Q: What does transition-state theory on r2SCAN+rVV10 give for tetrakis(dimethylamido)hafnium adsorbed on a full inhibitor layer of pinacolborane (bound by HBpin + H* → BC6H12O2* + H2; 3.3 per nm²) on amorphous HfO₂ surface with an OH density of 6.7 nm⁻² (supercell area 1.19 nm², p_gas = 10 Pa) (remark: not checked against measurements; one patch of a glass that a learned potential made; with estimated vibrations)?
A: The log10 of the equilibrium fractional coverage of the molecular (non-dissociated) precursor state at 250 °C, ignoring its reactions is -9.6.

Task: estimate the transition-state theory on rev-vdW-DF2//r2SCAN+rVV10 result for (1,3-cyclohexadiene)(p-cymene)ruthenium adsorbed on a full inhibitor layer of acetic acid (bound by AcOH → C2H3O2* + ½ H2; 5.6 per nm²) on clean (100) surface of TiN (supercell area 1.78 nm², p_gas = 10 Pa) (remark: not checked against measurements; with estimated vibrations).
Answer: log10 of the equilibrium fractional coverage of the molecular (non-dissociated) precursor state at 250 °C, ignoring its reactions -11.1

Task: estimate the transition-state theory on r2SCAN+rVV10 result for tricarbonyl(1,3-cyclohexadiene)ruthenium adsorbed on a full inhibitor layer of 3-hexyne (bound by hexyne → C6H9* + ½ H2; 2.7 per nm²) on clean copper (111) surface (supercell area 1.48 nm², p_gas = 10 Pa) (remark: not checked against measurements; with estimated vibrations).
Answer: log10 of the equilibrium fractional coverage of the molecular (non-dissociated) precursor state at 250 °C, ignoring its reactions -9.9

Task: estimate the transition-state theory on rev-vdW-DF2//r2SCAN+rVV10 result for H2 adsorbed on amorphous Si3N4 with 4.3 NH2 and 4.3 NH per nm², carrying the product of N-H* + Ru(cymene)(chd) → N-Ru(cymene)(chd·H)* (1.16 nm² cell, gas at 10 Pa) (remark: not checked against measurements; one patch of a glass that a learned potential made; the reference surface relaxed to a lower form; the slab has a lower form).
Answer: log10 of the equilibrium fractional coverage of the molecular (non-dissociated) precursor state at 250 °C, ignoring its reactions -8.5

Q: What does transition-state theory on ωB97M-V//r2SCAN+rVV10 give for methoxo(methyl)bis(methylcyclopentadienyl)hafnium adsorbed on α-cristobalite SiO₂(101) at a coverage of 4.9 Cl nm⁻² (supercell area 1.63 nm², p_gas = 10 Pa) (remark: not checked against measurements)?
A: The log10 of the equilibrium fractional coverage of the molecular (non-dissociated) precursor state at 250 °C, ignoring its reactions is -8.0.

Task: estimate the transition-state theory on r2SCAN+rVV10 result for (cyclopentadienyl)indium adsorbed on a full inhibitor layer of aniline (bound by aniline → C6H6N* + ½ H2; 2.6 per nm²) on clean molybdenum (110) surface (supercell area 1.54 nm², p_gas = 10 Pa) (remark: not checked against measurements; with estimated vibrations).
Answer: log10 of the equilibrium fractional coverage of the molecular (non-dissociated) precursor state at 250 °C, ignoring its reactions -7.5

Q: What does transition-state theory on rev-vdW-DF2//r2SCAN+rVV10 give for triisobutylaluminium adsorbed on a full inhibitor layer of aniline (bound by aniline → C6H6N* + ½ H2; 2.7 per nm²), less one molecule per cell, on clean tungsten (110) surface (supercell area 1.48 nm², p_gas = 10 Pa) (remark: not checked against measurements; with estimated vibrations)?
A: The log10 of the equilibrium fractional coverage of the molecular (non-dissociated) precursor state at 250 °C, ignoring its reactions is -1.3.

Task: estimate the transition-state theory on r2SCAN+rVV10 result for bis(acetylacetonato)dicarbonylruthenium adsorbed on a full inhibitor layer of bis(dimethylamino)dimethylsilane (bound by SiMe2(NMe2)2 → SiC6H17N2* + ½ H2; 1.9 per nm²), less one molecule per cell, on clean ruthenium (0001) surface (supercell area 1.57 nm², p_gas = 10 Pa) (remark: not checked against measurements; with estimated vibrations).
Answer: log10 of the equilibrium fractional coverage of the molecular (non-dissociated) precursor state at 250 °C, ignoring its reactions 0.0

Task: estimate the transition-state theory on rev-vdW-DF2//r2SCAN+rVV10 result for bis(acetylacetonato)dioxomolybdenum adsorbed on a full inhibitor layer of (dimethylamino)trimethylsilane (bound by SiMe3(NMe2) + H* → SiC3H9* + C2H7N; 2.7 per nm²), less one molecule per cell, on amorphous Al2O3 with 7.2 OH per nm² (1.11 nm² cell, gas at 10 Pa) (remark: not checked against measurements; crowded by its periodic images; one patch of a glass that a learned potential made; the slab has a lower form; with estimated vibrations).
Answer: log10 of the equilibrium fractional coverage of the molecular (non-dissociated) precursor state at 250 °C, ignoring its reactions -4.4

Task: estimate the transition-state theory on ωB97M-V//r2SCAN+rVV10 result for HfCl4 adsorbed on 2×1 reconstruction of Si(100) with one NH₂ and one H coadsorbed on each dimer and NH₂ at the same end of every dimer in a row (supercell area 1.18 nm², p_gas = 10 Pa) (remark: not checked against measurements).
Answer: log10 of the equilibrium fractional coverage of the molecular (non-dissociated) precursor state at 250 °C, ignoring its reactions 0.0

Q: What does transition-state theory on optB88-vdW//r2SCAN+rVV10 give for H2 adsorbed on amorphous WO3 with 4.1 OH per nm² (a model of tungsten's native oxide), carrying the product of O-H* + Ru(C6H6)(chd) → O-Ru(C6H6)(chd·H)* (supercell area 1.46 nm², p_gas = 10 Pa) (remark: not checked against measurements; one patch of a glass that a learned potential made)?
A: The log10 of the equilibrium fractional coverage of the molecular (non-dissociated) precursor state at 250 °C, ignoring its reactions is -6.6.